| compound | space group | case | method | remark | largest spin moment on one atom [μB] |
|---|---|---|---|---|---|
| MnAlSi (manganese aluminum silicide) | I4mm | (1 1 0) surface, film 6.4 angstroms in thickness | rVV10 | - | 1.849 |
| RaCuB2O5 | C2 | - | DFT-PBEsol | - | 0.595 |
| CsTiTe2 | C2/c | (001) surface, 8.8 Å film | DFT-PBEsol | - | 0.853 |
| Na2MoCl2F4 | C2/m | - | DFT-HSE06 | - | 1.710 |
| PbFe2HfO6 (lead iron hafnium oxide) | Amm2 | - | DFT-r2SCAN | not the ground state | 3.834 |
| K2PuCl6 (potassium plutonium chloride) | C2/m | (1 1 0) surface, film 11.7 angstroms in thickness | LDA+U | - | 3.996 |
| PbFCl-type NdSeF | - | (1 0 0) surface, film 4.0 angstroms in thickness | DFT-HSE06 | - | 2.848 |
| double perovskite Ba2DyNbO6 | - | - | DFT-HSE06 | - | 4.902 |